First-principles data

Task: estimate the PET-OMat-S (machine-learned potential) result for Hf5NbFe4 (P4/mmm).
Answer: formation energy -0.24 eV per atom

Task: estimate the OFR2 result for ordered Zr0.25Ti0.75Se2 (P-3m1, no. 164) (remark: doubtful: it includes the strain energy of another functional's geometry).
Answer: formation energy -1.28 eV per atom

Task: estimate the DFT-PBEsol result for ordered PbSnSe0.5Te0.75S0.75 (C2/m, no. 12).
Answer: formation energy -0.41 eV per atom

Q: What does PET-OMat-S (machine-learned potential) give for Zn3Cd3S4Se2 (P1)?
A: The formation energy is -0.68 eV per atom.

Task: estimate the DFT-r2SCAN result for ordered Zr0.6Ti0.4N (Immm, no. 71).
Answer: formation energy -1.89 eV per atom

Q: What does PET-OMat-S (machine-learned potential) give for PtNi3S4 (Fmmm, no. 69)?
A: The formation energy is -0.36 eV per atom.

Q: What does HSE06+D3(BJ) give for In2Bi2Sb2Te9 (Cm, no. 8) (remark: doubtful: it includes the strain energy of another functional's geometry)?
A: The formation energy is -0.22 eV per atom.

Task: estimate the DFT-PBEsol result for Bi2SnAu2 (P21/m, no. 11).
Answer: formation energy -0.04 eV per atom

Task: estimate the MACE-MPA-0 (machine-learned potential) result for Ti3Ni (P63/mmc).
Answer: formation energy -0.08 eV per atom

Q: What does DFT-r2SCAN give for AlZn2Cu5 (I4/mmm, no. 139)?
A: The formation energy is -0.15 eV per atom.

Task: estimate the DFT-r2SCAN result for Ba3Mg6Pt3Ag2Au (Fmm2).
Answer: formation energy -0.59 eV per atom

Task: estimate the rVV10 result for a sheet of CoC4N2H8O4 (C2/m) (1 layer).
Answer: formation energy -0.52 eV per atom

Task: estimate the PET-OMat-S (machine-learned potential) result for FeBe4Si (F-43m, no. 216).
Answer: formation energy -0.25 eV per atom

Q: What does DFT-HSE06 give for Ir3Y (C2/m, no. 12) (remark: doubtful: it includes the strain energy of another functional's geometry)?
A: The formation energy is -0.65 eV per atom.

Task: estimate the DFT-HSE06 result for CrMoWC3 (P3m1, no. 156) (remark: doubtful: it includes the strain energy of another functional's geometry).
Answer: formation energy 0.09 eV per atom

Q: What does DFT-PBEsol give for Fe2SrOS2 (Pmmn, no. 59) (remark: not the ground state)?
A: The formation energy is -1.18 eV per atom.

Q: What does r²SCAN+SOC give for BaCa2Sn (Cmcm) (remark: doubtful: it includes the strain energy of another functional's geometry)?
A: The formation energy is -0.55 eV per atom.

Task: estimate the WC result for InPd3Hf2 (P-3m1, no. 164) (remark: doubtful: it includes the strain energy of another functional's geometry).
Answer: formation energy -0.69 eV per atom

Q: What does SevenNet-l3i5 (machine-learned potential) give for ordered YSc3Sb0.5As3.5 (Imm2, no. 44)?
A: The formation energy is -1.33 eV per atom.

Task: estimate the DFT (LDA) result for ordered Ga0.5Al0.5Cl2 (P21/c, no. 14) (remark: doubtful: it includes the strain energy of another functional's geometry).
Answer: formation energy -1.43 eV per atom

Q: What does SevenNet-l3i5 (machine-learned potential) give for In4Rh3La (Im-3m, no. 229)?
A: The formation energy is -0.12 eV per atom.

Q: What does DFT-r2SCAN give for La4Ir4ZnPd3 (P2/m)?
A: The formation energy is -0.74 eV per atom.

Task: estimate the DFT-r2SCAN result for CdZn2Be2SSe4 (Imm2, no. 44).
Answer: formation energy -0.85 eV per atom

Task: estimate the DFT-r2SCAN result for Os4Mo4V3Ta5 (P-43m, no. 215).
Answer: formation energy -0.38 eV per atom

Task: estimate the PET-OMat-S (machine-learned potential) result for MgAg2Cu (I-4m2).
Answer: formation energy -0.10 eV per atom

Task: estimate the DFT-PBEsol result for In2CrSe2S2 (Imma, no. 74).
Answer: formation energy -0.52 eV per atom

Q: What does DFT-r2SCAN give for ordered Zr1.5Ti0.5V3Ir (R3m, no. 160)?
A: The formation energy is -0.46 eV per atom.

Q: What does DFT-PBEsol give for ordered Mg0.4Zn0.6S0.2Se0.8 (Cm, no. 8)?
A: The formation energy is -0.91 eV per atom.

Task: estimate the PET-OMAD-S+D3(BJ) (machine-learned potential) result for GaIn2Al3Se6 (Cm, no. 8).
Answer: formation energy -0.54 eV per atom

Q: What does rVV10 give for CoFCl (P21/m)?
A: The formation energy is -1.28 eV per atom.

Task: estimate the rVV10 result for a two-dimensional structure of cobalt(II) selenide (R-3m, no. 166) (number of layers: 1).
Answer: formation energy -0.06 eV per atom

Task: estimate the OFR2 result for NiTa6Ge2 (P-62m, no. 189) (remark: doubtful: it includes the strain energy of another functional's geometry).
Answer: formation energy -0.29 eV per atom